Calculated properties

Task: estimate the DFT (r2SCAN) result for one additional Br atom incorporated in an amorphous Ta<sub>2</sub>N matrix (in one cell, at the highest saddle of the easiest endless path, with nearby atoms Ta 2.42, Ta 2.43, Ta 2.56, N 2.66, Ta 2.67, N 2.72, N 2.73, Ta 2.76, Ta 2.95 Å away) (remark: a learned potential made the glass).
Answer: Bader charge on Br -0.76 e, estimated partial volume per Br atom 22.5 Å3 and maximum host-atom displacement (Ta atom) 0.85 Å

Q: What does RPBE on r2SCAN geometries give for the Mg<sub>Si</sub> defect in RhSi (Pnma, #62) (element-rich limits at μ<sub>i</sub> = μ<sub>i</sub>(pure element) or where a vacancy formation energy reaches zero, other compounds neglected) (remark: not checked against measurements)?
A: The heat of solution of bulk magnesium at the Rh-rich limit is -0.21 eV and the heat of solution of bulk magnesium at the Si-rich limit is 1.37 eV.

Task: estimate the DD-RSH-CAM result for I on Se's site in cristobalite-like GeSe2 (I-42d) (remark: this method missed its lab check).
Answer: most positive stable charge 1 e

Q: What does rev-vdW-DF2 give for SiHCl<sub>3</sub>* → SiHCl<sub>2</sub>* + Cl*, Co/Si-terminated CoSi(100), 0.6 iPr-dad nm⁻² precoverage (1.56 nm² cell, iPr-dad: 1,4-diisopropyl-1,4-diazabutadiene) (remark: not checked against measurements)?
A: The surface reaction energy ΔE, each adsorbate in its own cell is -0.35 eV.

Q: What does hybrid DFT (HSE06) give for the (Y<sub>Hf</sub>–Zr<sub>Hf</sub>) defect complex in HfO<sub>2</sub> (Pca2<sub>1</sub>, #29) (charge +1, spin 1, about C1 symmetry, nucleus: Hf with 7 O at 2.02 to 2.18 Å, 2.18 Å from the atom with the most spin) (remark: the electron may be partly the host's own; the isotropic part lacks core polarization)?
A: The isotropic hyperfine coupling constant of ¹⁷⁷Hf is -14.6 MHz and the axial part (A∥ − A<sub>iso</sub>)/2 of the ¹⁷⁷Hf hyperfine tensor is -0.37 MHz.

Task: estimate the DD-r2SCAN result for As on O's site in monoclinic ZrO2 (P21/c) (on the O site with 3 Zr neighbours at a mean 2.09 Å, net spin 0 μB at charge +5 and 1 μB at charge +4, in a metastable form at charge +4) (remark: it has rearranged away from the named sites; one charge is never the lowest (negative U); the host also self-traps holes; such barriers missed their lab check, and real ones can be far lower).
Answer: height of the crossing point above the initial-state minimum in the configuration coordinate diagram, hole capture at q = +4 1.16 eV and Marcus barrier for hole capture in charge state +4 1.32 eV

Q: What does TASK on r2SCAN geometries give for InAlP<sub>2</sub>(P-4m2):Ge_P 6.25%, 1.4×10²¹ cm⁻³ (ordered alloy, neutral dopants in a periodic supercell, undoped r2SCAN lattice parameters, without SOC) (remark: not checked against measurements; its carriers are neither clearly free nor bound; the valence band edge is ill-defined)?
A: The shift on doping of the fourth-lowest level into which the valence band edge splits (minority spin) is 0.682 eV and the spectral weight of the fourth-lowest level into which the valence band edge splits (minority spin) is 29 %.

Q: What does HISS give for a vacancy of Se in zinc-blende ZnSe (F-43m) (net spin 1 μB at charge +1 and 0 μB at charge 0) (remark: one charge is never the lowest (negative U); one vibration describes it poorly; such values missed their lab check)?
A: The Huang–Rhys factor S for relaxation in charge state +1 from the geometry of charge state 0 is 170, the ħΩ (charge +1, +1/0 configuration coordinate) is 8 meV, the Huang–Rhys factor S for relaxation in charge state 0 from the geometry of charge state +1 is 98, the ħΩ (charge 0, +1/0 configuration coordinate) is 12 meV and the full width at half maximum of the emission band at 0 K for electron capture at charge +1 is 0.19 eV.